First-principles data

When Hf2ZrCN2 (Imm2) is calculated with PET-OMAD-S (machine-learned potential), the modulus of rigidity (Hill average) is 157.6 GPa and the Young's modulus E in the Hill approximation is 388.5 GPa.
When SiGe9 (Imm2) is calculated with GFN1-xTB (tight binding), the modulus of rigidity (Hill average) is 33.74 GPa and the Young's modulus E in the Hill approximation is 87.05 GPa.
When silver copper sulfide (AgCuS) (#63) is calculated with PET-OMat-S (machine-learned potential), the modulus of rigidity (Hill average) is 13.42 GPa, the Young's modulus E in the Hill approximation is 36.49 GPa, the Poisson's ratio (Voigt–Reuss–Hill average) is 0.360, the longitudinal wave velocity of the polycrystalline aggregate is 3.209 km/s, the vt (polycrystal) is 1.501 km/s and the θD from the mean sound velocity is 188.8 K.
When rock salt NbC (#225) (on the lattice of NbN) is calculated with MACE-MPA-0 (machine-learned potential), the modulus of rigidity (Hill average) is 195.3 GPa, the Young's modulus E in the Hill approximation is 502.3 GPa, the elastic stiffness constant C11 is 774.0 GPa, the elastic stiffness constant C12 is 199.9 GPa and the elastic stiffness constant C44 is 150.2 GPa. When unstrained NbC (B1, Fm-3m) is measured, the shear modulus is 188 GPa (300 K). When unstrained NbC (Fm-3m) is measured, the Young's modulus is 580 GPa. When unstrained NbC (rock salt, Fm-3m) is measured, the C11 is 620 GPa (single crystal), the C12 is 200 GPa (single crystal) and the C44 is 150 GPa (single crystal).
We ran MACE-MPA-0 (machine-learned potential) on Si-I and found that its modulus of rigidity (Hill average) is 49.17 GPa, its Young's modulus E in the Hill approximation is 124.0 GPa, its elastic stiffness constant C11 is 127.3 GPa, its elastic stiffness constant C12 is 65.86 GPa, its elastic stiffness constant C44 is 67.37 GPa and its Poisson's ratio (Voigt–Reuss–Hill average) is 0.261. In experiments on it, the shear modulus is 67 GPa (diamond, 298 K, in the (111) plane), the Young's modulus is 163 GPa, the C11 is 165.7 GPa (cubic, single crystal), the C12 is 63.9 GPa (diamond, single crystal, pure), the C44 is 79.62 GPa (diamond, 298 K, p-type, 410 ohm cm, ultrasound) and the Poisson's ratio is 0.28 (diamond cubic, 300 K, (100) orientation).
When CdTiH₃F₃ (#47) is calculated with SevenNet-l3i5 (machine-learned potential) (remark: doubtful: it relaxed to a cell whose proportions differ from the given one's by over 8%), the modulus of rigidity (Hill average) is 13.80 GPa and the Young's modulus E in the Hill approximation is 35.53 GPa.
When ordered Mg₀.₅Zn₀.₅Sc₂O₄ (#216) is calculated with MACE-MPA-0 (machine-learned potential), the modulus of rigidity (Hill average) is 70.23 GPa, the Young's modulus E in the Hill approximation is 182.1 GPa, the elastic stiffness constant C11 is 217.8 GPa, the elastic stiffness constant C12 is 114.4 GPa, the elastic stiffness constant C44 is 86.24 GPa and the Poisson's ratio (Voigt–Reuss–Hill average) is 0.296.
We ran SevenNet-0 (machine-learned potential) on ordered Mg₀.₄Zn₀.₆O (#44) and found that its modulus of rigidity (Hill average) is 41.32 GPa, its Young's modulus E in the Hill approximation is 111.5 GPa, its Poisson's ratio (Voigt–Reuss–Hill average) is 0.349, its longitudinal wave velocity of the polycrystalline aggregate is 6.390 km/s, its vt (polycrystal) is 3.078 km/s and its θD from the mean sound velocity is 445.5 K.